Simulation summary

crystal  symmetry  system  method  remark  result
bare (100) face of TiN  -  reaction [C2H5O]* + MoCl5 → Cl* + [C2H5O]MoCl4 at a full inhibitor layer of ethanol (bound by EtOH → C2H5O* + ½ H2; 6.7 per nm²), less one molecule per cell,, A = 1.78 nm² per cell  rev-vdW-DF2//r2SCAN+rVV10  not checked against measurements  reaction energy (from the separated reactants to the separated products) -0.22 eV
the reaction Ir(EtCp)(cod)(g) + 27/8 HCHO(g) → Ir(s) + 21/8 cyclo[C(CHCH3)CHCHCHCH](g) + 27/8 H2O(g)  -  cod: 1,5-cyclooctadiene  r2SCAN+rVV10//rev-vdW-DF2  this method missed its lab check, putting depositions too far uphill  electronic reaction energy -1.56 eV; reaction free energy with each gas at 1 bar (200 °C) -3.08 eV; reaction free energy with each gas at 1 bar (300 °C) -3.40 eV; reaction free energy with each gas at 1 bar (400 °C) -3.72 eV
Ge(OH)3-NH2 + H2O2 reaction (aq, Ge–N cleavage, O–O retained, cluster model of oxidized Ge nitride surface)  -  3 additional explicit water molecules, 1 M etchant, associative mechanism  ωB97M-V/SMD//B3LYP-D4  this method missed its lab check  Gibbs energy of the third intermediate relative to the separated reactants (adduct, 25 °C) 12.2 kJ/mol; Gibbs energy of the fourth transition state relative to the separated reactants (Ge-O breaks, 25 °C) 16.2 kJ/mol; Gibbs energy of the fourth intermediate relative to the separated reactants (adduct, 25 °C) -18.9 kJ/mol; Gibbs energy of the fifth transition state relative to the separated reactants (Ge-N breaks, 25 °C) 19.4 kJ/mol; Gibbs energy of the product complex relative to the separated reactants (25 °C) -8.0 kJ/mol
amorphous In-Ga-Zn oxide (In:Ga:Zn = 4:1:1)  -  In atom (bonded to 5 O; 3.85 Å from the defect) at an O vacancy (charge +2; the missing O was bonded to 3 In and 1 Ga; nearest metals Ga at 2.1 Å, In at 2.5 Å, In at 2.5 Å, In at 2.6 Å and Zn at 2.8 Å)  HSE06 on r2SCAN geometries  such values missed their lab check, which had only other elements; a learned potential made the glass; the sign means little, as η is near 1  quadrupole coupling C_Q of ¹¹⁵In -394 MHz
Al(C2H5)2(EtCp) adsorbed on Al-terminated RuAl(100)  -  -  detailed balance with unit sticking on r2SCAN+rVV10//rev-vdW-DF2  the same calculation in rev-vdW-DF2 missed its lab check on binding energies  log10 of the desorption rate constant in s⁻¹ (200 °C) 1.8; log10 of the desorption rate constant in s⁻¹ (300 °C) 5.0; log10 of the desorption rate constant in s⁻¹ (400 °C) 7.2
bare copper(100)  -  reaction HfCl4 → HfCl3* + Cl* at a full inhibitor layer of (dimethylamino)trimethylsilane (bound by SiMe3(NMe2) → SiC5H14N* + ½ H2; 2.0 per nm²), A = 1.01 nm² per cell  rev-vdW-DF2//r2SCAN+rVV10  not checked against measurements; the inhibitors move aside, over an unknown barrier  reaction energy (from the separated reactants to the adsorbed products) -0.68 eV
reaction Co(iPr-dad)2(g) + 3/2 Si2Cl6(g) → CoSi(s) + 2 SiCl2(g) + 2 CH3CN(g) + 3/2 C2H4(g) + 9/2 C2H2(g) + 5 HCl(g) + 2 NH3(g)  -  iPr-dad: 1,4-diisopropyl-1,4-diazabutadiene  rev-vdW-DF2  this method missed its lab check, putting depositions too far uphill  electronic reaction energy 19.91 eV; reaction free energy with each gas at 1 bar (200 °C) 7.42 eV; reaction free energy with each gas at 1 bar (300 °C) 5.13 eV; reaction free energy with each gas at 1 bar (400 °C) 2.84 eV
O vacancy in the vicinity of the a-Al2O3/a-ZrO2 interface  -  a-ZrO2 side, 1.7 Å from interface 2, local coordination 1 Al + 2 Zr  hybrid DFT (HSE06)  one site in one model; a nearby site is lower; a lower state of another sort isn't counted; includes a wider rearrangement of the stack; the carrier is trapped on other atoms nearby; not converged with the cell's size; a lower structure may be missing; this method missed its lab check  effective correlation energy U (charge +1) 0.79 eV
(2,4-dimethylpentadienyl)(ethylcyclopentadienyl)ruthenium adsorbed on hydroxylated anatase TiO2(001), with 4.7 terminal OH per nm²  -  coverage 0.78 per nm², intact  r2SCAN+rVV10  the real surface's reconstruction is left out  deformation energy of the surface 0.10 eV; deformation energy of the adsorbate 0.06 eV; interaction energy of the deformed adsorbate and surface -1.29 eV; nonlocal dispersion term of the adsorption energy -0.58 eV
a 3-layer stack of GaS in AbbA BccB AbbA stacking  -  sites lettered from the bottom, anions in capitals  DFT-LDA  not checked against measurements; the LDA lacks long-range dispersion  interlayer binding energy (per interface) 8.47 meV/Å²
dissociation of adsorbed Ta(CH3)Br4 into adsorbed TaBr4 and CH3 on the Al-terminated Al3Ta(110) surface  -  -  harmonic transition-state theory on optB88-vdW//rev-vdW-DF2  the same calculation in rev-vdW-DF2 missed its lab check on barriers  log10 of the forward rate constant in s⁻¹ (200 °C) 9.5; log10 of the forward rate constant in s⁻¹ (300 °C) 10.0; log10 of the forward rate constant in s⁻¹ (400 °C) 10.4; log10 of the backward rate constant in s⁻¹ (300 °C, per site at unit coverages) 0.6
Mo(C6H6)(NH3)_ads → Mo(C6H6)_ads + NH3_ads on Mo2N(001) (β phase, Mo/N surface termination)  -  -  r2SCAN+rVV10//rev-vdW-DF2  this method puts whole depositions too far uphill; close to its periodic image, so may depend on the cell's size; the program warned about an electronic state  reaction energy (each species adsorbed separately) 0.00 eV
gaseous Mo(SiH2Cl)Cl(CO)5  -  -  ωB97X-D3(BJ)  -  dipole moment 1.91 D
Li4RhH5  I4/mmm, No. 139  cell and coordinates from the r²SCAN meta-GGA  LAK  -  ballistic conductance per area (across the (001) plane) 0.418 ×10¹⁵ S/m²; ballistic conductance per area (across the (100) plane) 0.387 ×10¹⁵ S/m²; ballistic conductance per area (across the (110) plane) 0.361 ×10¹⁵ S/m²; ballistic conductance per area (across the (101) plane) 0.434 ×10¹⁵ S/m²; ballistic conductance per area (across the (111) plane) 0.437 ×10¹⁵ S/m²
O2 adsorbed on Si-terminated NiSi2(111)  -  -  detailed balance with unit sticking on optB88-vdW//rev-vdW-DF2  the same calculation in rev-vdW-DF2 missed its lab check on binding energies; some starts fell apart, so it may be short-lived  log10 of the desorption rate constant in s⁻¹ (200 °C) -6.1; log10 of the desorption rate constant in s⁻¹ (300 °C) -2.4; log10 of the desorption rate constant in s⁻¹ (400 °C) 0.2
unsupported (001) nanosheet comprising 6 cationic layers of t-Hf0.5Zr0.5O2 (P42/nmc)  -  indices based on a 3.6 × 3.6 × 5.2 Å unit cell, layered Hf/Zr ordering, 1 adsorbed HF per face, 26 Å² surface cell  PBEsol on r2SCAN+rVV10 geometries  not checked against measurements; the film left that phase as it relaxed, and what it became depends on the search; sensitive to the arrangement of H  magnitude of the difference between its faces' vacuum levels 0.00 eV
the Σ3 (112)[1-10] symmetric tilt grain boundary in bcc Mo  -  -  DFT (r2SCAN)  -  shortest Mo-Mo distance 2.69 Å
free sheet of graphene  -  one impact of a neutral 35 eV Ar atom, incident along the normal, on a line that passes 1.10 Å from C at the top and 1.11 Å from C at the top, slab at 0 K, at the moment of the greatest force on the projectile  DFT (r2SCAN)  not checked against measurements; one trajectory, not a mean  potential energy (relative to the slab at rest and the projectile far away) 17.83 eV
the gas-phase reaction HfCl4(SMe2) → HfCl4 + Me2S  -  -  ωB97M(2)//PBE0-D3(BJ)  not checked against measurements  bond dissociation enthalpy at 298 K 77.2 kJ/mol
cadmium-doped HfO2, monoclinic P21/c polymorph, 6.25% cation-site substitution, 3.12% of O sites vacant as compensation  -  zero stress, one Hf30Cd2O62 special quasirandom structure (SQS)  hybrid DFT (HSE06)  -  mean static permittivity (at fixed strain) 16.9; lowest principal static permittivity (at fixed strain) 14.7; middle principal static permittivity (at fixed strain) 17.4; highest principal static permittivity (at fixed strain) 18.5
amorphous In-Ga-Zn oxide (In:Ga:Zn = 1:1:2)  -  O atom (of those within 4 Å) whose 1s level changes most at an O vacancy (charge +2)  r2SCAN with a full core hole  such values missed their lab check; a learned potential made the glass; some sites aren't minima in HSE06; most sites include a lasting rearrangement of the glass  centroid of the O K-edge absorption (over 528 to 548 eV, with 1 eV broadening, calibrated to ZnO's measured peak, highest of 16 sites) 538.89 eV; scatter (1σ) of the centroid of the O K-edge absorption (over 16 sites) 0.22 eV; shift of the onset of the O K-edge absorption (relative to the same atom without the defect, mean over 16 sites) -0.15 eV; shift of the onset of the O K-edge absorption (relative to the same atom without the defect, lowest of 16 sites) -1.05 eV; shift of the onset of the O K-edge absorption (relative to the same atom without the defect, highest of 16 sites) 0.91 eV; scatter (1σ) of the shift of the onset of the O K-edge absorption (over 16 sites) 0.47 eV
Si(OH)3–N(CH3)2 + H2O (aqueous Si–N cleavage, SiCN cluster model)  -  associative mechanism, in pure water, 3 extra water molecules treated explicitly  PBE0-D3(BJ)/SMD//B3LYP-D4  this method missed its lab check  Gibbs energy of the reactant complex relative to the separated reactants (25 °C) -4.5 kJ/mol; Gibbs energy of the first transition state relative to the separated reactants (Si-O forms and 2 H transfers, 25 °C) 47.3 kJ/mol; Gibbs energy of the intermediate relative to the separated reactants (adduct, 25 °C) -12.7 kJ/mol; Gibbs energy of the second transition state relative to the separated reactants (Si-N breaks and H transfer, 25 °C) 1.5 kJ/mol; Gibbs energy of the product complex relative to the separated reactants (25 °C) -57.8 kJ/mol
C in bcc Nb at the Σ = 3 symmetric tilt boundary, GB plane (111), rotation axis [1-10]  -  0.76 nm² per solute atom  DFT (r2SCAN)  only its sign was checked against measurements; a lower structure of the clean boundary exists; the host has moments that may be an artifact  Rice-Wang change in the work of separation per solute atom (negative if embrittling) (solute at its most stable site on either fracture surface) 0.55 eV; change in the work of separation per area (solute at its most stable site on either fracture surface) 0.12 J/m²
t-phase ZrO2 (space group P42/nmc) with 6.25 cation% Si  -  on a (001) polar-phase template at -1% epitaxial strain, in its own energetically favored orientation, one Zr30Si2O64 quasirandom configuration  DFT (PBEsol)  not checked against measurements; the tetragonal cell is distorted, and is tetragonal only on average  mean optical permittivity 5.39
NH2/NH-terminated β-Si3N4(0001) with 6.0 NH2 nm⁻² and 6.0 NH nm⁻²  -  C atom (in C8H10O2Ru; bonded to 3 H and C; one of 2 alike) of the adsorbed product of the step Ru(dmbd)(CO)3 → Ru(dmbd)(CO)2* + CO (dmbd = 2,3-dimethylbutadiene), adsorbate coverage of 0.67 per nm²  r2SCAN ΔSCF on r2SCAN+rVV10 geometries  its lab check passed, but had no case like this; the product may have lower forms  core-level C 1s binding energy (from the vacuum level of the adsorbate-free surface, calibrated to one measured line) 289.27 eV
hydroxylated wurtzite ZnO(0001), with 5.6 bridging OH per nm²  -  reaction O-H* + Sn(OMe)4 → O-Sn(OMe)3* + MeOH (first ligand exchange), 1.08 nm² cell  transition-state theory on rev-vdW-DF2//r2SCAN+rVV10  r2SCAN+rVV10 missed its lab check on barriers; other bonds change too; the polar slab has an unscreened field; the products lie above the transition state  log10 of the rate constant of crossing the barrier in s⁻¹ (from the adsorbed state, 100 °C) 6.4; log10 of the rate constant of crossing the barrier in s⁻¹ (from the adsorbed state, 200 °C) 7.9; log10 of the rate constant of crossing the barrier in s⁻¹ (from the adsorbed state, 300 °C) 8.9; log10 of the rate constant of crossing the barrier in s⁻¹ (from the adsorbed state, 400 °C) 9.7
surface reaction CCCCC(ads) → CCCC(ads) + C(ads) on Si-terminated IrSi(011) (lattice constants b < a < c)  -  -  r2SCAN+rVV10//rev-vdW-DF2  not checked against measurements  reaction energy (each species adsorbed separately) 0.87 eV
a-InGaZnO4 at a low density of 4.75 g/cm³  -  O atom (bonded to 1 In, 1 Ga and 1 Zn; 3.98 Å from the defect) at an O vacancy holding one H (charge +1; as H on metal; the missing O was bonded to 2 In, 1 Ga and 1 Zn; nearest metals Ga at 2.0 Å, In at 2.0 Å, In at 2.5 Å, Zn at 2.8 Å and Zn at 3.5 Å)  DFT (r2SCAN)  not checked against measurements; a learned potential made the glass; without the cell's charged background, about 0.2 eV higher per unit of positive charge; with the core hole its sign may differ  initial-state O 1s binding-energy shift (relative to its element's mean in the defect-free film) 0.45 eV; initial-state O 1s binding-energy shift (relative to the same atom without the defect) 0.00 eV
the gas-phase dissociation Mg(OAc)2 → Mg(OAc) + OAc  -  -  B2GP-PLYP-D3(BJ)//ωB97X-D3(BJ)  not checked against measurements  bond dissociation energy at 0 K 5.53 eV
Ge(100)-(2×1), with one OH and one H on each dimer, and every OH on the same side of the row  -  reaction O-H* + ZrCl4 → O-ZrCl3* + HCl (first ligand exchange), 1.28 nm² cell  transition-state theory on rev-vdW-DF2//r2SCAN+rVV10  r2SCAN+rVV10 missed its lab check on barriers  log10 of the rate constant of crossing the barrier in s⁻¹ (from the adsorbed state, 100 °C) 3.6; log10 of the rate constant of crossing the barrier in s⁻¹ (from the adsorbed state, 200 °C) 5.6; log10 of the rate constant of crossing the barrier in s⁻¹ (from the adsorbed state, 300 °C) 6.9; log10 of the rate constant of crossing the barrier in s⁻¹ (from the adsorbed state, 400 °C) 7.8
amorphous In-Ga oxide (In:Ga = 1:5)  -  Ga atom (bonded to 4 O at 1.79 to 1.95 Å), defect-free, quenched sample 1  r2SCAN with semicore states  such values missed their lab check; a learned potential made the glass  quadrupole coupling C_Q of ⁷¹Ga 29.7 MHz
the reaction WCp2* → W(Cp)* + (Cp)* on W(110)  -  -  rev-vdW-DF2  -  W-C distance in the transition state (breaking bond) 3.39 Å; magnitude of the transition state's imaginary frequency (rigid slab) 53 cm-1; net Bader charge on the adsorbate in the transition state -0.90 e; zero-point correction to the forward barrier 0.06 eV